DFT results

According to r2SCAN+U+rVV10, Mg2VI6 (space group P-31m) has a net magnetization of 0.00 μ_B/atom.

At the r2SCAN level, Pt6Ni2Co (space group P-1, triclinic) shows a net magnetization of 0.68 μ_B/atom.

According to r2SCAN+U, FeCsO4 (space group Pnma, orthorhombic) has a net magnetization of 0.17 μ_B/atom.

At the r2SCAN level, V10Ge3Si3 (space group Fmm2, orthorhombic) shows a net magnetization of 0.00 μ_B/atom.

At the r2SCAN level, CrP2O8 (space group C2/c) shows a net magnetization of 0.18 μ_B/atom.

According to r2SCAN, Co4EuLiP4 (space group P4/mmm, tetragonal) has a net magnetization of 0.82 μ_B/atom.

At the r2SCAN+rVV10 level, U3NaCs3Se8 (space group R-3m, rhombohedral) shows a net magnetization of 0.40 μ_B/atom.

According to r2SCAN+rVV10, VSc2K3Se6 (space group C2/m, monoclinic) has a net magnetization of 0.00 μ_B/atom.

At the r2SCAN level, BaNiRhZn (space group R3m) shows a net magnetization of 0.09 μ_B/atom.

At the r2SCAN level, Bi2MnPtO8 (space group Cmmm) shows a net magnetization of 0.00 μ_B/atom.

According to r2SCAN, IrRbPoO6 (space group P312, trigonal) has a net magnetization of 0.00 μ_B/atom.

At the r2SCAN level, V3Mo3Al2 (space group R32) shows a net magnetization of 0.14 μ_B/atom.

According to r2SCAN+rVV10, ZrIBr2 (space group Ama2, orthorhombic) has a net magnetization of 0.00 μ_B/atom.

At the r2SCAN+U level, TiCeKO4 (space group P4/nmm, tetragonal) shows a net magnetization of 0.14 μ_B/atom.

According to r2SCAN+U, YbMnSi2O7 (space group C2) has a net magnetization of 0.45 μ_B/atom.

According to r2SCAN, Zn2Ni3Ti4 (space group C2/m, monoclinic) has a net magnetization of 0.31 μ_B/atom.